cubic Mo₃Pd [Pm3̄n, no. 223], fixed Nb₃Pd cell by GGA-PBEsol -> Poisson's ratio (Hill average) 0.346, longitudinal speed of sound in a polycrystal 4.814 km/s, transverse speed of sound in a polycrystal 2.338 km/s, elastic Debye temperature 304.8 K
cubic TaPt₂ [Fd3̄m, no. 227] by GGA-PBEsol -> Poisson's ratio (Hill average) 0.298, longitudinal speed of sound in a polycrystal 4.844 km/s, transverse speed of sound in a polycrystal 2.601 km/s, elastic Debye temperature 342.1 K
cubic LaB₆ [Pm3̄m, no. 221], fixed CaB₆ cell by r²SCAN -> Poisson's ratio (Hill average) 0.197, longitudinal speed of sound in a polycrystal 8.892 km/s, transverse speed of sound in a polycrystal 5.460 km/s, elastic Debye temperature 829.6 K; vs experimental value: unstrained LaB6 (Pm-3m): Poisson's ratio = 0.2, Debye temperature = 885 K
cubic CaTiIrAl [F4̄3m, no. 216] by B1WC -> Poisson's ratio (Hill average) 0.321, longitudinal speed of sound in a polycrystal 5.241 km/s, transverse speed of sound in a polycrystal 2.690 km/s, elastic Debye temperature 353.4 K
cubic Rb₂TaBr₆ [Fm3̄m, no. 225] by WC -> Poisson's ratio (Hill average) 0.272, longitudinal speed of sound in a polycrystal 2.310 km/s, transverse speed of sound in a polycrystal 1.294 km/s, elastic Debye temperature 136.0 K
cubic MnTiF₆ [Fm3̄m, no. 225] by DFT-LDA -> Poisson's ratio (Hill average) 0.358, longitudinal speed of sound in a polycrystal 6.788 km/s, transverse speed of sound in a polycrystal 3.196 km/s, elastic Debye temperature 436.8 K
cubic CaTiS₃ [Pm3̄m, no. 221] by WC -> Poisson's ratio (Hill average) 0.338, longitudinal speed of sound in a polycrystal 6.439 km/s, transverse speed of sound in a polycrystal 3.188 km/s, elastic Debye temperature 388.9 K
C15 LaNi₂ [Fd3̄m, no. 227] by GGA-PBEsol -> Poisson's ratio (Hill average) 0.364, longitudinal speed of sound in a polycrystal 4.276 km/s, transverse speed of sound in a polycrystal 1.977 km/s, elastic Debye temperature 264.4 K
tetragonal MnNi₂Al [P4/mmm, no. 123] by r²SCAN -> Poisson's ratio (Hill average) 0.277, longitudinal speed of sound in a polycrystal 6.415 km/s, transverse speed of sound in a polycrystal 3.561 km/s, elastic Debye temperature 515.8 K
Ta7Ru [Im-3m] by r²SCAN -> Poisson's ratio (Hill average) 0.391, longitudinal speed of sound in a polycrystal 4.153 km/s, transverse speed of sound in a polycrystal 1.757 km/s, elastic Debye temperature 228.4 K
cubic Mo₃Fe [Pm3̄n, no. 223], fixed V₃Fe cell by GGA-PBEsol -> Poisson's ratio (Hill average) 0.339, longitudinal speed of sound in a polycrystal 7.858 km/s, transverse speed of sound in a polycrystal 3.883 km/s, elastic Debye temperature 565.5 K
rock-salt InN by rev-vdW-DF2 -> Poisson's ratio (Hill average) 0.246, longitudinal speed of sound in a polycrystal 5.971 km/s, transverse speed of sound in a polycrystal 3.466 km/s, elastic Debye temperature 485.7 K; vs experimental value: InN (P63mc): Debye temperature = 660 K (calorimetric, fit over narrow temperature range, heat capacity Debye fit)
cubic PbO [Fm3̄m, no. 225], fixed BaO cell by r²SCAN -> Poisson's ratio (Hill average) 0.260, longitudinal speed of sound in a polycrystal 2.798 km/s, transverse speed of sound in a polycrystal 1.594 km/s, elastic Debye temperature 190.3 K
trigonal RaMnTeO₆ [P312, no. 149] by GGA-PBEsol -> Poisson's ratio (Hill average) 0.313, longitudinal speed of sound in a polycrystal 5.037 km/s, transverse speed of sound in a polycrystal 2.630 km/s, elastic Debye temperature 355.1 K
trigonal Ga₂InAs₂Sb [P3m1, no. 156] by GGA-PBEsol (remark: doubtful: two programs disagree under PBEsol) -> Poisson's ratio (Hill average) 0.273, Vickers hardness (empirical estimate) 4.640 GPa, transverse speed of sound in a polycrystal 2.368 km/s, elastic Debye temperature 263.0 K
cubic LaCu₅ [F4̄3m, no. 216] by GGA-PBEsol -> Poisson's ratio (Hill average) 0.371, longitudinal speed of sound in a polycrystal 4.290 km/s, transverse speed of sound in a polycrystal 1.945 km/s, elastic Debye temperature 266.0 K; vs experimental value: LaCu5 (Haucke compound, P6/mmm): Debye temperature = 258.9 K (polycrystal, calorimetric, low-temperature calorimetry)